First-principles data

crystal  space group  functional  theoretical excess of the least direct gap over the band gap by DD-RSH-CAM [eV]
GeSiSe4  P21  DD-RSH-CAM with spin-orbit coupling  0.26
CaBAsO5  P2_1/c  DD-RSH-CAM with spin-orbit coupling  0.15
CaTeO4  Pbcn  DD-RSH-CAM with spin-orbit coupling  0.00
AlTaN2  P6_3/mmc  DD-RSH-CAM with spin-orbit coupling  0.43
LiAgScInO4  P2_1/m  DD-RSH-CAM with spin-orbit coupling  0.02
CdBe4Te5  C2  DD-RSH-CAM with spin-orbit coupling  0.02
akimotoite (MgSiO3)  R-3  DD-RSH-CAM  0.08
HgZn6O7  P6_3  DD-RSH-CAM with spin-orbit coupling  0.00
Sr3Cd2As2S2  R-3m  DD-RSH-CAM with spin-orbit coupling  0.04
LiZnI3  P1  DD-RSH-CAM with spin-orbit coupling  0.00
O3-NaScO2  -  DD-RSH-CAM  0.54
HgZn2Si3As6  I212121  DD-RSH-CAM with spin-orbit coupling  0.00
NaLaTi2O6  Pmn21  DD-RSH-CAM with spin-orbit coupling  0.06
alacranite (As8S9)  -  DD-RSH-CAM with spin-orbit coupling  0.00
Cu5AlS4  I-4  DD-RSH-CAM with spin-orbit coupling  0.05
AlAsO4  P-1  DD-RSH-CAM with spin-orbit coupling  0.06
Na3BN2  P2_1/c  DD-RSH-CAM  0.17
Zn4GeTe5  I-4  DD-RSH-CAM with spin-orbit coupling  0.33
RuSbS  Pbca  DD-RSH-CAM with spin-orbit coupling  0.00
Al3BN4  Pmn21  DD-RSH-CAM  0.11
Bi2Zn3S6  I-43m  DD-RSH-CAM with spin-orbit coupling  0.04
Sr3AgAsTe2  P6_3/mmc  DD-RSH-CAM with spin-orbit coupling  0.00
Sc4Se3SCl4  Cmm2  DD-RSH-CAM with spin-orbit coupling  0.13
AlP  P6_3  DD-RSH-CAM  0.28